{"compound": "InSn2S4", "space_group": "P21/m", "method": "r2SCAN+rVV10", "mass per unit volume [g/cm3]": 4.92, "energy relative to the most stable decomposition products [meV per atom]": 45, "cohesive energy E_c [eV per atom]": 3.67}
{"compound": "SrCaLaBiO6", "space_group": "Pc", "method": "DFT-r2SCAN", "mass per unit volume [g/cm3]": 6.37, "energy relative to the most stable decomposition products [meV per atom]": -24, "cohesive energy E_c [eV per atom]": 5.34}
{"compound": "Lu₃SbO₇", "space_group": "Cmcm, No. 63", "method": "r2SCAN+rVV10", "mass per unit volume [g/cm3]": 9.16, "energy relative to the most stable decomposition products [meV per atom]": -31, "cohesive energy E_c [eV per atom]": 6.59}
{"compound": "Y2Cu2Zn", "space_group": "Immm", "method": "DFT-r2SCAN", "mass per unit volume [g/cm3]": 6.29, "energy relative to the most stable decomposition products [meV per atom]": 23, "cohesive energy E_c [eV per atom]": 3.78, "total density of states (TDOS) at E_F [per eV per atom]": 0.65}
{"compound": "stannite-type Cu₂ZnSiTe₄", "method": "DFT-r2SCAN", "mass per unit volume [g/cm3]": 5.71, "energy relative to the most stable decomposition products [meV per atom]": 12, "cohesive energy E_c [eV per atom]": 3.11, "experiment": "density 5.77 g/cm³ (stannite, 300 K, X-ray)"}
{"compound": "Rb₄CdP₂", "space_group": "R3̄m, No. 166", "method": "r2SCAN+rVV10", "mass per unit volume [g/cm3]": 3.09, "energy relative to the most stable decomposition products [meV per atom]": -63, "cohesive energy E_c [eV per atom]": 2.11}
{"compound": "In₇Ga₂₄ZrN₃₂", "space_group": "P4̄3m, No. 215", "method": "r2SCANh", "mass per unit volume [g/cm3]": 6.35, "energy relative to the most stable decomposition products [meV per atom]": 88}
{"compound": "CdIn₂GeN₄", "space_group": "I4̄2m, No. 121", "method": "DFT-r2SCAN", "mass per unit volume [g/cm3]": 6.83, "energy relative to the most stable decomposition products [meV per atom]": 13, "cohesive energy E_c [eV per atom]": 3.70}
{"compound": "Nb₄Mo₃Ru", "space_group": "Pmmm, No. 47", "method": "DFT-r2SCAN", "mass per unit volume [g/cm3]": 9.59, "energy relative to the most stable decomposition products [meV per atom]": 3, "cohesive energy E_c [eV per atom]": 6.33, "total density of states (TDOS) at E_F [per eV per atom]": 0.54}
{"compound": "zinc-blende beryllium sulfide", "method": "r2SCAN+rVV10", "mass per unit volume [g/cm3]": 2.38, "energy relative to the most stable decomposition products [meV per atom]": -1237, "cohesive energy E_c [eV per atom]": 4.72, "experiment": "density 2.36 g/cm³ (ZnS type), cohesive energy 4.27 eV per atom (heats of formation)"}
{"compound": "Ba₃Pd₆In₅", "space_group": "Immm, No. 71", "method": "DFT-r2SCAN", "mass per unit volume [g/cm3]": 8.03, "energy relative to the most stable decomposition products [meV per atom]": 49, "cohesive energy E_c [eV per atom]": 3.70, "total density of states (TDOS) at E_F [per eV per atom]": 0.48}
{"compound": "Sc₃MgN", "space_group": "Pm3̄m, No. 221", "method": "DFT-r2SCAN", "mass per unit volume [g/cm3]": 3.13, "energy relative to the most stable decomposition products [meV per atom]": -4, "cohesive energy E_c [eV per atom]": 4.61, "total density of states (TDOS) at E_F [per eV per atom]": 0.77}